Relaxed structures from a DFT study of interstitial H near the interface of amorphous Al2O3 on bixbyite In2O3(001)

They can include metastable forms and reference structures, such as a clean host or a free molecule. Learned potentials proposed many of the starting structures, and made any amorphous part.

A periodic cell (Al44HIn48O138, charge +1), relaxed in r2SCAN:
231
Lattice="10.1571 0 0 0 10.1571 0 0 0 26.5713" pbc="T T T"
O 6.522 4.063 0.101
O 1.981 4.544 0.295
O 3.885 9.481 0.341
In 2.675 7.792 0.963
In 7.886 2.708 1.115
In 0.092 4.971 1.1
In 7.606 7.763 1.148
In 0.213 9.848 1.069
In 5.296 0.583 1.249
In 2.713 2.799 1.246
In 5.353 5.443 1.257
O 9.315 1.256 2.082
O 1.201 6.459 2.14
O 6.311 9.107 2.127
O 4.213 4.042 2.228
O 4.007 6.802 2.323
O 1.719 9.186 2.407
O 3.665 1.344 2.541
O 8.739 4.146 2.481
O 6.794 6.349 2.522
O 9.076 8.673 2.465
O 6.508 1.755 2.614
O 1.367 3.648 2.68
In 7.824 0.132 3.322
In 2.658 5.257 3.314
In 9.974 2.684 3.684
In 0.475 7.771 3.655
In 5.516 7.77 3.667
In 4.917 2.682 3.765
In 2.661 0.163 3.991
In 7.784 5.23 4.062
O 3.995 8.727 4.75
O 1.343 1.707 4.822
O 6.438 3.686 4.825
O 9.098 6.815 4.798
O 6.784 9.198 4.848
O 8.737 1.277 4.86
O 3.651 4.144 4.901
O 1.723 6.359 4.878
O 6.308 6.444 5.232
O 1.245 9.114 5.203
O 4.092 1.34 5.273
O 9.199 4.035 5.259
In 0.144 0.495 6.214
In 2.675 2.709 6.219
In 7.766 2.699 6.226
In 5.208 4.906 6.238
In 0.148 5.588 6.218
In 2.663 7.777 6.211
In 7.745 7.782 6.205
In 5.219 9.967 6.202
O 6.325 1.364 7.171
O 1.255 4.05 7.204
O 4.086 6.441 7.197
O 9.174 9.118 7.167
O 8.715 6.358 7.55
O 3.631 9.206 7.534
O 1.704 1.282 7.564
O 9.101 1.726 7.632
O 6.783 4.126 7.556
O 1.326 6.816 7.644
O 6.397 8.747 7.62
O 4.008 3.669 7.67
In 7.74 0.166 8.388
In 2.665 5.241 8.432
In 0.48 2.704 8.747
In 4.849 7.793 8.743
In 5.557 2.708 8.765
In 9.929 7.772 8.752
In 2.66 0.161 9.083
In 7.751 5.246 9.088
O 6.392 6.822 9.846
O 6.781 1.285 9.927
O 3.996 1.733 9.905
O 9.095 3.665 9.854
O 1.308 8.747 9.877
O 8.696 9.198 9.918
O 1.683 4.133 9.994
O 3.619 6.377 9.961
O 1.239 1.354 10.319
O 6.347 4.069 10.309
O 9.17 6.427 10.34
O 4.061 9.146 10.309
In 5.183 0.534 11.278
In 2.637 2.672 11.314
In 7.774 2.72 11.268
In 0.102 4.85 11.313
In 5.228 5.611 11.28
In 2.659 7.803 11.278
In 7.705 7.785 11.266
In 0.09 9.994 11.258
O 4.083 4.044 12.133
O 6.266 9.138 12.197
O 9.18 1.367 12.29
O 1.206 6.409 12.331
O 6.378 1.83 12.606
O 9.06 8.766 12.633
O 1.643 9.184 12.639
O 8.739 4.107 12.659
O 6.78 6.367 12.65
O 3.989 6.87 12.7
O 3.61 1.322 12.802
O 1.329 3.576 12.798
In 7.655 0.173 13.364
In 2.682 5.236 13.367
In 0.366 7.749 13.743
In 4.907 2.797 13.777
In 5.505 7.767 13.896
In 9.956 2.647 13.978
In 2.613 0.062 14.176
In 7.919 5.337 14.169
O 3.896 4.315 14.785
O 8.44 1.421 14.938
O 8.968 7.008 14.938
O 6.91 9.044 14.858
O 4.173 9.076 14.959
O 6.669 3.737 15.068
O 1.092 1.191 15.211
O 5.616 1.4 15.276
O 9.405 4.212 15.347
O 1.997 6.051 15.266
O 6.18 6.352 15.402
O 1.373 8.614 15.413
Al 7.103 2.154 15.741
H 8.784 0.22 15.841
Al 7.982 8.152 15.867
Al 4.775 0.122 16.112
Al 3.091 4.856 16.263
Al 6.044 4.873 16.289
O 9.129 9.526 16.281
O 1.664 3.771 16.444
Al 0.694 9.926 16.448
O 3.287 0.974 16.51
Al 1.74 7.224 16.58
Al 0.163 4.767 16.712
Al 1.96 2.049 16.858
O 4.671 4.104 17.123
O 7.52 4.937 17.407
O 0.25 6.49 17.399
O 7.306 2.08 17.513
O 7.384 7.783 17.472
O 2.93 6.144 17.571
O 5.65 9.853 17.571
O 0.715 1.05 17.703
O 1.488 8.663 17.836
Al 8.06 3.478 18.342
O 9.826 3.911 18.299
Al 7.771 6.383 18.406
O 2.526 2.813 18.539
Al 4.246 3.211 18.573
Al 5.94 8.286 18.591
Al 6.568 0.8 18.7
Al 0.254 7.68 18.948
O 4.18 7.973 18.973
Al 2.692 8.809 19.19
Al 3.338 6.196 19.346
Al 0.764 0.669 19.422
O 5.077 1.815 19.39
Al 1.129 3.581 19.372
O 6.297 6.574 19.351
O 9.016 6.771 19.625
O 7.003 3.837 19.686
O 4.37 4.611 19.652
O 6.81 9.404 19.66
O 9.836 9.383 19.672
O 2.511 0.281 19.781
O 7.788 1.397 20.015
O 1.78 7.427 19.986
O 0.344 2.2 20.225
O 1.91 4.955 20.174
Al 6.096 5.205 20.477
Al 8.273 9.779 20.675
Al 3.981 1.036 20.793
Al 6.548 2.51 20.895
O 3.93 6.37 21.146
Al 3.735 4.273 21.412
Al 8.611 6.735 21.39
O 3.138 2.509 21.507
Al 9.299 2.266 21.602
Al 1.75 6.17 21.642
O 5.572 1.232 21.747
O 7.325 5.635 21.729
O 5.482 3.985 21.751
O 7.928 8.34 21.83
O 3.763 9.534 21.786
O 9.21 0.521 22.011
O 10.132 6.101 22.049
O 7.777 2.93 22.103
Al 3.973 7.783 22.226
O 0.177 3.395 22.524
O 2.517 4.694 22.661
Al 1.864 2.883 22.828
O 2.338 7.46 22.807
O 1.508 1.003 22.94
Al 6.957 4.231 23.088
Al 2.944 0.03 23.211
Al 0.029 0.088 23.42
Al 10.01 4.945 23.449
Al 6.958 8.298 23.366
Al 5.754 1.196 23.494
O 5.235 7.723 23.457
O 0.102 8.586 23.968
O 6.919 10.026 23.986
O 4.126 0.944 24.127
O 6.176 2.751 24.154
O 8.456 4.674 24.165
O 6.141 5.395 24.16
O 7.96 7.362 24.443
Al 1.748 7.733 24.54
O 1.68 3.195 24.606
O 0.884 5.897 24.587
O 2.5 9.378 24.656
O 9.51 1.08 24.781
Al 4.852 6.351 24.896
Al 2.357 4.915 25.198
O 4.134 4.597 25.325
Al 7.499 5.774 25.285
Al 7.946 0.369 25.383
O 3.149 6.819 25.394
Al 9.452 7.775 25.411
Al 0.491 2.28 25.578
Al 5.296 3.279 25.585
Al 3.242 0.494 25.76
O 6.028 6.745 26.285
O 0.895 8.089 26.323
O 8.619 9.16 26.309
O 4.241 2.024 26.437
O 1.612 1.194 26.523
O 6.949 1.203 26.501
O 9.608 3.252 26.555
O 8.803 6.348 26.553

A periodic cell (Al44HIn48O138, net moment 1 μB), relaxed in r2SCAN:
231
Lattice="10.1571 0 0 0 10.1571 0 0 0 26.5713" pbc="T T T"
O 6.5 4.056 0.098
O 1.96 4.516 0.266
O 3.884 9.48 0.333
In 2.678 7.779 0.953
In 7.876 2.707 1.111
In 0.087 4.967 1.088
In 7.607 7.764 1.145
In 0.213 9.841 1.064
In 5.292 0.579 1.244
In 2.708 2.792 1.24
In 5.355 5.444 1.262
O 9.315 1.253 2.079
O 1.205 6.449 2.129
O 6.311 9.105 2.126
O 4.208 4.037 2.219
O 4.011 6.8 2.327
O 1.725 9.178 2.399
O 3.666 1.342 2.536
O 8.739 4.143 2.472
O 6.8 6.347 2.519
O 9.08 8.669 2.459
O 6.509 1.752 2.61
O 1.369 3.646 2.675
In 7.829 0.132 3.32
In 2.663 5.254 3.313
In 0.484 7.768 3.647
In 9.979 2.678 3.679
In 5.521 7.767 3.669
In 4.924 2.682 3.76
In 2.669 0.158 3.987
In 7.795 5.229 4.059
O 1.354 1.705 4.821
O 6.449 3.681 4.824
O 9.11 6.814 4.793
O 4.004 8.73 4.753
O 6.795 9.198 4.848
O 8.747 1.272 4.864
O 3.662 4.144 4.898
O 1.733 6.361 4.874
O 6.322 6.443 5.23
O 1.252 9.112 5.202
O 4.107 1.339 5.27
O 9.212 4.033 5.253
In 0.159 0.495 6.218
In 2.69 2.707 6.214
In 7.783 2.697 6.227
In 5.224 4.902 6.234
In 0.164 5.586 6.213
In 2.675 7.781 6.21
In 7.762 7.784 6.2
In 5.236 9.971 6.202
O 6.342 1.362 7.192
O 1.271 4.048 7.199
O 4.104 6.442 7.193
O 9.191 9.121 7.181
O 8.737 6.362 7.546
O 3.654 9.207 7.543
O 1.726 1.281 7.574
O 9.117 1.727 7.643
O 6.799 4.124 7.557
O 1.345 6.818 7.646
O 6.422 8.75 7.622
O 4.025 3.66 7.671
In 7.76 0.165 8.402
In 2.687 5.241 8.419
In 0.507 2.703 8.748
In 4.875 7.792 8.736
In 9.953 7.783 8.747
In 5.573 2.698 8.766
In 2.7 0.171 9.091
In 7.772 5.252 9.074
O 6.419 6.829 9.847
O 4.033 1.73 9.947
O 9.123 3.673 9.858
O 1.339 8.761 9.875
O 6.798 1.266 9.97
O 1.725 4.13 9.986
O 3.642 6.374 9.961
O 8.72 9.214 9.952
O 1.274 1.367 10.348
O 6.371 4.062 10.302
O 9.191 6.443 10.337
O 4.11 9.144 10.33
In 5.205 0.521 11.334
In 2.687 2.686 11.33
In 7.79 2.726 11.254
In 0.145 4.883 11.278
In 5.241 5.597 11.255
In 2.679 7.809 11.268
In 7.729 7.786 11.275
In 0.146 9.994 11.268
O 4.151 4.026 12.184
O 9.235 1.401 12.343
O 1.234 6.423 12.33
O 6.287 9.134 12.331
O 8.757 4.12 12.641
O 6.774 6.378 12.622
O 9.105 8.778 12.649
O 6.451 1.821 12.669
O 4.002 6.867 12.683
O 1.69 9.18 12.659
O 1.369 3.648 12.758
O 3.641 1.3 12.878
In 7.766 0.177 13.327
In 2.725 5.261 13.373
In 4.918 2.742 13.85
In 0.422 7.73 13.782
In 10.01 2.743 13.908
In 5.465 7.711 13.912
In 7.843 5.286 14.127
In 2.558 0.057 14.263
O 3.817 4.266 14.828
O 8.906 6.97 14.825
O 7.075 8.937 14.937
O 1.056 1.405 15.091
O 6.634 3.528 15.105
O 4.176 9.055 15.052
O 8.666 1.082 15.186
O 2.11 6.3 15.241
O 5.873 1.072 15.269
O 6.118 6.16 15.266
H 6.602 9.703 15.333
O 9.26 4.114 15.362
O 1.098 8.899 15.453
Al 7.264 1.995 15.793
Al 8.099 7.966 16.024
Al 10.137 0.165 16.096
Al 4.668 0.172 16.189
O 3.328 1.252 16.303
Al 5.992 4.742 16.266
Al 3.018 4.936 16.284
O 1.549 3.884 16.391
Al 1.863 2.121 16.737
Al 10.155 4.767 16.721
Al 1.635 7.304 16.669
O 9.144 9.057 16.953
O 4.596 4.111 17.14
O 0.046 6.512 17.174
O 7.438 4.864 17.396
O 7.075 7.585 17.381
O 0.604 1.08 17.54
O 7.295 2.04 17.558
O 2.792 6.114 17.644
O 5.55 9.863 17.609
O 1.446 8.491 18.041
O 9.732 3.94 18.323
Al 7.973 3.455 18.423
Al 7.589 6.293 18.435
Al 9.857 8.145 18.413
O 2.405 2.803 18.465
Al 4.134 3.2 18.568
Al 5.839 8.267 18.609
Al 6.493 0.801 18.733
O 4.119 7.974 18.98
Al 0.744 0.717 19.285
O 4.98 1.801 19.362
Al 1.061 3.608 19.367
Al 3.293 6.196 19.409
O 6.198 6.587 19.411
Al 2.589 8.714 19.371
O 8.899 6.946 19.474
O 6.81 9.392 19.61
O 9.73 9.545 19.632
O 6.907 3.91 19.722
O 4.254 4.558 19.673
O 2.447 0.275 19.756
O 7.693 1.443 20.035
O 0.283 2.202 20.177
O 1.841 4.913 20.238
O 2.082 7.337 20.322
Al 5.925 5.321 20.614
Al 8.22 9.838 20.681
Al 3.927 1.016 20.777
Al 6.491 2.572 20.927
O 4.279 6.263 21.226
Al 8.562 6.785 21.284
Al 3.7 4.242 21.443
O 3.097 2.484 21.508
Al 9.272 2.275 21.59
O 5.535 1.228 21.73
O 7.301 5.676 21.736
Al 1.649 6.173 21.664
O 5.448 3.943 21.796
O 7.89 8.375 21.81
O 3.73 9.5 21.763
O 9.162 0.544 22.026
O 10.043 6.117 22.024
O 7.763 2.957 22.104
Al 3.985 7.723 22.204
O 0.152 3.398 22.514
O 2.487 4.683 22.681
Al 1.83 2.861 22.823
O 1.488 0.977 22.928
O 2.396 7.361 22.873
Al 6.938 4.24 23.098
Al 2.929 -0.001 23.2
Al 0.006 0.081 23.407
Al 9.952 4.955 23.426
Al 6.94 8.299 23.36
Al 5.732 1.191 23.481
O 5.216 7.755 23.492
O 0.104 8.575 23.948
O 6.905 10.031 23.979
O 4.107 0.929 24.11
O 6.163 2.74 24.156
O 8.424 4.668 24.179
O 6.121 5.406 24.16
O 7.949 7.369 24.437
O 1.67 3.154 24.597
O 0.86 5.873 24.565
Al 1.753 7.716 24.556
O 2.489 9.366 24.657
O 9.499 1.069 24.778
Al 4.83 6.365 24.895
Al 2.333 4.879 25.161
O 4.112 4.591 25.29
Al 7.478 5.788 25.283
Al 7.932 0.367 25.377
O 3.136 6.817 25.448
Al 9.444 7.777 25.397
Al 0.479 2.263 25.579
Al 5.276 3.282 25.575
Al 3.234 0.487 25.75
O 6.019 6.744 26.285
O 0.879 8.076 26.314
O 8.611 9.159 26.3
O 4.228 2.02 26.423
O 1.602 1.18 26.523
O 6.942 1.197 26.503
O 9.594 3.242 26.548
O 8.793 6.347 26.544

A periodic cell (Al44HIn48O138, charge -1), relaxed in r2SCAN:
231
Lattice="10.1571 0 0 0 10.1571 0 0 0 26.5713" pbc="T T T"
O 6.507 4.061 0.078
O 1.957 4.503 0.255
O 3.886 9.471 0.321
In 2.676 7.774 0.955
In 7.876 2.703 1.108
In 0.089 4.958 1.093
In 7.613 7.759 1.147
In 0.213 9.837 1.064
In 5.291 0.571 1.242
In 2.709 2.787 1.241
In 5.36 5.441 1.264
O 9.313 1.251 2.067
O 1.208 6.447 2.121
O 6.313 9.1 2.117
O 4.213 4.028 2.208
O 4.013 6.794 2.318
O 1.728 9.174 2.388
O 3.667 1.336 2.527
O 8.737 4.138 2.464
O 6.805 6.342 2.512
O 9.083 8.666 2.45
O 6.509 1.75 2.598
O 1.367 3.647 2.665
In 7.829 0.128 3.32
In 2.667 5.251 3.316
In 0.485 7.763 3.647
In 9.981 2.674 3.68
In 5.521 7.763 3.67
In 4.927 2.678 3.759
In 2.671 0.154 3.986
In 7.797 5.224 4.059
O 4.002 8.727 4.745
O 1.357 1.702 4.812
O 6.453 3.675 4.818
O 9.11 6.81 4.786
O 6.795 9.194 4.841
O 8.75 1.268 4.857
O 3.665 4.139 4.89
O 1.733 6.357 4.869
O 9.216 4.028 5.245
O 6.324 6.438 5.223
O 1.252 9.108 5.193
O 4.11 1.336 5.262
In 0.162 0.49 6.217
In 2.692 2.703 6.214
In 7.784 2.693 6.228
In 5.226 4.9 6.234
In 0.165 5.581 6.213
In 2.677 7.778 6.21
In 7.764 7.78 6.2
In 5.237 9.969 6.203
O 6.343 1.359 7.191
O 1.272 4.043 7.197
O 4.107 6.439 7.19
O 9.193 9.116 7.179
O 8.741 6.356 7.542
O 3.656 9.205 7.538
O 1.728 1.276 7.568
O 9.118 1.723 7.639
O 6.801 4.121 7.554
O 1.349 6.814 7.643
O 6.426 8.746 7.618
O 4.027 3.656 7.667
In 7.762 0.161 8.402
In 2.689 5.237 8.42
In 0.508 2.699 8.746
In 4.879 7.789 8.734
In 9.957 7.779 8.746
In 5.573 2.695 8.767
In 2.703 0.168 9.088
In 7.776 5.247 9.072
O 6.423 6.824 9.846
O 4.035 1.727 9.949
O 9.126 3.67 9.86
O 1.342 8.758 9.875
O 6.802 1.261 9.974
O 1.728 4.128 9.99
O 3.646 6.368 9.963
O 8.722 9.212 9.954
O 1.276 1.365 10.345
O 6.374 4.057 10.305
O 9.193 6.442 10.337
O 4.114 9.139 10.329
In 5.209 0.516 11.331
In 2.688 2.683 11.33
In 7.795 2.722 11.255
In 0.148 4.882 11.277
In 5.245 5.593 11.253
In 2.681 7.804 11.265
In 7.73 7.782 11.272
In 0.148 9.992 11.264
O 4.156 4.023 12.19
O 1.236 6.419 12.337
O 6.285 9.129 12.336
O 9.245 1.399 12.351
O 8.765 4.116 12.649
O 6.776 6.375 12.627
O 6.46 1.817 12.678
O 4.002 6.867 12.689
O 9.105 8.772 12.653
O 1.688 9.175 12.662
O 1.38 3.645 12.77
O 3.647 1.298 12.887
In 7.773 0.173 13.322
In 2.731 5.26 13.373
In 4.924 2.747 13.842
In 0.417 7.727 13.78
In 10.018 2.74 13.91
In 5.466 7.712 13.91
In 7.85 5.288 14.127
In 2.562 0.05 14.254
O 3.84 4.284 14.837
O 8.907 6.969 14.846
O 7.068 8.943 14.94
O 1.072 1.399 15.106
O 6.639 3.52 15.114
O 4.168 9.055 15.073
O 8.677 1.076 15.199
O 2.108 6.293 15.25
O 5.883 1.059 15.285
O 6.125 6.166 15.274
H 6.592 9.723 15.315
O 9.265 4.111 15.373
O 1.101 8.89 15.463
Al 7.272 1.988 15.797
Al 8.087 7.974 16.024
Al 10.141 0.16 16.099
Al 4.666 0.174 16.201
O 3.348 1.272 16.347
Al 5.982 4.739 16.256
Al 3.021 4.942 16.286
O 1.558 3.884 16.405
Al 1.865 2.117 16.743
Al 0.007 4.771 16.723
Al 1.638 7.314 16.664
O 9.143 9.053 16.96
O 4.597 4.112 17.15
O 0.057 6.513 17.191
O 7.43 4.865 17.397
O 7.07 7.591 17.388
O 0.603 1.076 17.546
O 7.301 2.034 17.565
O 2.8 6.12 17.647
O 5.545 9.861 17.623
O 1.449 8.494 18.046
O 9.729 3.941 18.325
Al 7.97 3.46 18.415
Al 7.582 6.294 18.431
Al 9.86 8.133 18.41
O 2.4 2.797 18.48
Al 4.129 3.19 18.565
Al 5.836 8.266 18.613
Al 6.497 0.795 18.737
O 4.119 7.973 18.995
Al 0.743 0.709 19.285
O 4.984 1.799 19.37
Al 1.054 3.603 19.367
Al 3.291 6.191 19.41
O 6.194 6.581 19.412
Al 2.588 8.711 19.377
O 8.893 6.94 19.474
O 6.81 9.386 19.616
O 9.732 9.535 19.636
O 6.906 3.9 19.721
O 4.249 4.549 19.675
O 2.446 0.272 19.761
O 7.694 1.432 20.045
O 0.278 2.195 20.176
O 1.833 4.912 20.233
O 2.079 7.332 20.325
Al 5.922 5.31 20.609
Al 8.221 9.827 20.683
Al 3.925 1.01 20.778
Al 6.485 2.562 20.924
O 4.276 6.254 21.226
Al 8.558 6.777 21.282
Al 3.698 4.235 21.442
O 3.095 2.478 21.508
Al 9.262 2.265 21.584
O 5.531 1.219 21.731
O 7.298 5.666 21.731
Al 1.644 6.165 21.663
O 5.445 3.935 21.793
O 7.889 8.365 21.81
O 3.727 9.492 21.761
O 9.16 0.536 22.026
O 10.037 6.108 22.021
O 7.757 2.949 22.103
Al 3.981 7.715 22.202
O 0.145 3.389 22.507
O 2.481 4.676 22.671
Al 1.824 2.854 22.816
O 1.487 0.969 22.921
O 2.391 7.354 22.87
Al 6.934 4.232 23.095
Al 2.926 10.149 23.197
Al 0.006 0.074 23.406
Al 9.946 4.945 23.424
Al 6.938 8.29 23.36
Al 5.73 1.183 23.481
O 5.213 7.751 23.486
O 0.099 8.567 23.94
O 6.905 10.024 23.975
O 4.105 0.919 24.105
O 6.159 2.734 24.149
O 6.117 5.402 24.15
O 8.418 4.658 24.174
O 7.946 7.356 24.431
O 1.665 3.148 24.587
O 0.856 5.862 24.555
Al 1.748 7.708 24.555
O 2.484 9.359 24.651
O 9.499 1.065 24.772
Al 4.826 6.354 24.892
Al 2.33 4.874 25.156
O 4.108 4.58 25.273
Al 7.47 5.774 25.287
Al 7.933 0.362 25.374
O 3.131 6.804 25.436
Al 9.438 7.766 25.393
Al 0.48 2.259 25.577
Al 5.274 3.276 25.572
Al 3.233 0.482 25.747
O 6.012 6.736 26.275
O 0.878 8.063 26.3
O 8.61 9.152 26.29
O 4.229 2.014 26.415
O 1.605 1.174 26.511
O 6.938 1.198 26.49
O 9.591 3.239 26.537
O 8.79 6.34 26.537

A periodic cell (Al44HIn48O138, charge -1), relaxed in r2SCAN:
231
Lattice="10.1571 0 0 0 10.1571 0 0 0 26.5713" pbc="T T T"
O 6.499 4.059 0.08
O 1.95 4.502 0.256
O 3.88 9.47 0.321
In 2.669 7.773 0.956
In 7.869 2.7 1.11
In 0.084 4.957 1.097
In 7.609 7.757 1.149
In 0.207 9.836 1.065
In 5.285 0.569 1.244
In 2.704 2.786 1.243
In 5.357 5.439 1.269
O 9.307 1.249 2.065
O 1.203 6.446 2.122
O 6.307 9.098 2.117
O 4.207 4.026 2.21
O 4.008 6.792 2.318
O 1.722 9.173 2.389
O 3.661 1.333 2.527
O 8.731 4.136 2.465
O 6.802 6.34 2.514
O 9.079 8.664 2.451
O 6.504 1.747 2.599
O 1.361 3.645 2.666
In 7.823 0.124 3.322
In 2.662 5.249 3.318
In 9.977 2.67 3.68
In 0.479 7.76 3.651
In 5.516 7.76 3.671
In 4.921 2.674 3.761
In 2.666 0.15 3.987
In 7.793 5.22 4.061
O 3.996 8.722 4.747
O 1.353 1.698 4.815
O 6.449 3.672 4.818
O 9.105 6.804 4.788
O 6.789 9.188 4.843
O 8.746 1.263 4.854
O 3.66 4.135 4.892
O 1.727 6.353 4.873
O 9.213 4.022 5.246
O 6.317 6.433 5.223
O 1.248 9.104 5.194
O 4.102 1.331 5.263
In 0.157 0.484 6.215
In 2.687 2.698 6.216
In 7.781 2.687 6.225
In 5.222 4.897 6.235
In 0.161 5.574 6.218
In 2.672 7.774 6.215
In 7.756 7.769 6.202
In 5.228 9.961 6.205
O 6.339 1.352 7.178
O 1.269 4.037 7.207
O 4.103 6.435 7.196
O 9.189 9.105 7.172
O 8.735 6.347 7.546
O 3.647 9.2 7.544
O 1.722 1.269 7.574
O 9.116 1.713 7.634
O 6.798 4.115 7.554
O 1.346 6.808 7.649
O 6.416 8.736 7.62
O 4.024 3.653 7.665
In 7.76 0.147 8.389
In 2.689 5.231 8.424
In 4.87 7.784 8.745
In 9.951 7.773 8.746
In 0.508 2.683 8.75
In 5.572 2.691 8.758
In 2.684 0.161 9.1
In 7.778 5.226 9.078
O 6.42 6.803 9.842
O 6.799 1.255 9.94
O 4.024 1.734 9.944
O 9.133 3.654 9.855
O 1.323 8.754 9.89
O 8.719 9.201 9.947
O 1.741 4.111 10.001
O 3.639 6.357 9.973
O 6.378 4.031 10.319
O 9.199 6.425 10.336
O 4.088 9.138 10.329
O 1.256 1.358 10.373
In 7.817 2.662 11.241
In 5.213 0.525 11.299
In 0.18 4.883 11.266
In 5.249 5.575 11.253
In 2.658 7.802 11.271
In 7.732 7.765 11.262
In 0.116 9.977 11.293
In 2.689 2.672 11.351
O 4.152 4.028 12.243
O 6.287 9.123 12.229
O 9.207 1.336 12.413
O 1.236 6.415 12.364
O 6.463 1.788 12.648
O 8.826 4.057 12.595
O 6.777 6.334 12.635
O 4.007 6.88 12.672
O 9.072 8.738 12.665
O 1.664 9.168 12.691
O 1.439 3.654 12.827
O 3.643 1.31 12.882
In 7.694 0.103 13.448
In 2.764 5.29 13.413
In 4.962 2.749 13.825
In 0.371 7.723 13.801
In 5.452 7.828 13.809
In 10.047 2.7 13.886
In 7.926 5.208 14.051
In 2.563 0.063 14.258
O 4.152 4.572 14.901
O 8.924 6.86 14.879
O 6.94 8.929 14.892
O 6.723 3.605 15.047
O 4.133 9.052 15.035
O 1.083 1.391 15.1
O 5.808 1.269 15.229
O 8.675 1.078 15.257
O 2.096 6.28 15.26
O 9.342 4.079 15.35
O 6.29 6.323 15.35
O 1.036 8.876 15.495
Al 7.271 2.032 15.781
Al 7.58 7.592 15.752
Al 4.777 0.16 16.103
Al 10.146 0.19 16.073
Al 5.877 4.771 16.117
O 3.362 1.199 16.319
Al 3.078 4.975 16.313
O 1.653 3.875 16.364
Al 1.916 2.091 16.745
Al 0.076 4.776 16.683
Al 1.661 7.343 16.653
O 9.132 9.079 17.017
O 4.615 4.085 17.171
O 0.129 6.507 17.233
H 8.28 9.402 17.334
O 7.386 4.906 17.352
O 7.128 7.674 17.445
O 0.615 1.077 17.535
O 7.298 2.059 17.557
O 2.865 6.166 17.643
O 5.586 9.896 17.594
O 1.457 8.514 18.042
O 9.742 3.946 18.273
Al 7.958 3.519 18.356
Al 7.558 6.298 18.428
Al 9.913 8.024 18.444
O 2.406 2.793 18.476
Al 4.131 3.193 18.58
Al 5.832 8.303 18.619
Al 6.478 0.838 18.742
O 4.126 8.022 19.017
Al 0.729 0.696 19.274
O 4.982 1.81 19.386
Al 1.045 3.599 19.35
Al 3.312 6.215 19.418
O 6.172 6.598 19.408
Al 2.586 8.732 19.382
O 8.887 6.896 19.485
O 6.812 9.415 19.61
O 9.726 9.501 19.627
O 6.921 3.916 19.708
O 4.246 4.558 19.681
O 2.432 0.285 19.774
O 7.696 1.438 20.055
O 0.265 2.192 20.153
O 1.821 4.912 20.217
O 2.059 7.336 20.304
Al 5.919 5.316 20.602
Al 8.222 9.829 20.684
Al 3.919 1.015 20.788
Al 6.486 2.574 20.922
O 4.263 6.271 21.218
Al 8.55 6.771 21.292
Al 3.692 4.236 21.441
O 3.09 2.483 21.511
Al 9.247 2.266 21.559
O 5.528 1.227 21.734
O 7.283 5.671 21.735
Al 1.637 6.164 21.651
O 5.441 3.942 21.786
O 7.88 8.365 21.804
O 3.721 9.498 21.764
O 9.163 0.537 22.018
O 10.033 6.108 22.022
O 7.751 2.955 22.104
Al 3.975 7.723 22.209
O 0.136 3.389 22.487
O 2.47 4.682 22.66
Al 1.811 2.858 22.81
O 1.483 0.974 22.924
O 2.381 7.359 22.86
Al 6.929 4.234 23.097
Al 2.92 10.154 23.201
Al 0 0.08 23.405
Al 9.946 4.939 23.422
Al 6.933 8.292 23.36
Al 5.727 1.186 23.482
O 5.208 7.752 23.487
O 0.093 8.572 23.939
O 6.902 10.026 23.973
O 4.101 0.921 24.108
O 6.153 2.738 24.149
O 8.416 4.66 24.172
O 6.112 5.403 24.151
O 7.942 7.357 24.428
O 1.645 3.161 24.579
O 0.85 5.867 24.553
Al 1.741 7.709 24.55
O 2.482 9.357 24.651
O 9.492 1.069 24.771
Al 4.821 6.351 24.895
Al 2.323 4.88 25.159
O 4.1 4.577 25.268
Al 7.466 5.777 25.286
Al 7.928 0.363 25.375
O 3.125 6.802 25.43
Al 9.434 7.768 25.392
Al 0.472 2.263 25.576
Al 5.267 3.275 25.574
Al 3.228 0.482 25.749
O 6.007 6.734 26.276
O 0.874 8.063 26.299
O 8.605 9.152 26.29
O 4.223 2.014 26.416
O 1.6 1.177 26.506
O 6.931 1.197 26.488
O 9.583 3.24 26.538
O 8.784 6.341 26.535
